r2SCAN+rVV10 gives an unsupported (011) nanosheet comprising 8 cationic layers of m-HfO$_2$ (P21/c) (O adatoms bound as peroxide, 3 per 37 Å² on each surface) (remark: not checked against measurements) an interlayer relaxation between cation layers 1 and 2 relative to the bulk (numbered from the surface, averaged over both faces) of -6.2 %, an interlayer relaxation between cation layers 2 and 3 relative to the bulk (numbered from the surface, averaged over both faces) of 0.3 %, an interlayer relaxation between cation layers 3 and 4 relative to the bulk (numbered from the surface, averaged over both faces) of 0.1 % and an interlayer relaxation between cation layers 4 and 5 relative to the bulk (numbered from the surface, averaged over both faces) of 0.0 %.